Task: estimate the DFT (PBEsol) result for InGa4AlN6 [Pmm2].
Answer: V/N 11.8 A^3/atom